Calculated properties

With hybrid DFT (HSE06), we obtain for a neutral Si vacancy in BaGa2Si2 [Cmcm] (30-atom cell, from the pure elements) (remark: doubtful: it includes the strain energy of another functional's geometry) a formation energy of 1.54 eV.

Calculations on Zn at the Bi position in skippenite (Bi2Se2Te) [R-3m, #166] (1/14 substitution) with HSE06+D3(BJ) (remark: doubtful: it includes the strain energy of another functional's geometry) yield a substitution energy of 0.52 eV.

With hybrid DFT (HSE06), we obtain for Ti [R-3m] a density of states within about 0.2 eV of the Fermi level of 0.703 states/eV per atom and a mean Fermi velocity of 3.837 10⁵ m/s.

With r2SCAN+D4, we obtain for Ga3In3SeTe5 [Cm, #8] a formation energy of -0.46 eV/atom.

With SevenNet-l3i5 (machine-learned potential), we obtain for the (11-20) Al2In2N3P surface [P3m1, #156] (6.8 Å thick layer) a surface energy of 0.53 J/m2.

Calculations on the (001) surface of PtPS [P213] (11.6 Å film) with DFT (r2SCAN) yield an ionization potential of 5.43 eV.

With DFT (r2SCAN), we obtain for Bi at the Sn position in Sn6SiO8 [F-43m, #216] (16.7% Bi doping) a net spin moment of the cell of 1 μB and a largest spin moment on one atom of 0.142 μB.

Calculations on Sn2FeCrCu4S8 [I-4m2, #119] with DFT (r2SCAN) yield a density of states within about 0.4 eV of the Fermi level of 0.265 states/eV per atom, a spin polarisation near the Fermi level of 34.32 % and an energy of mixing from Cu2FeSnS4 and Cu2CrSnS4 in the P-42m structure of 0.556 meV/atom.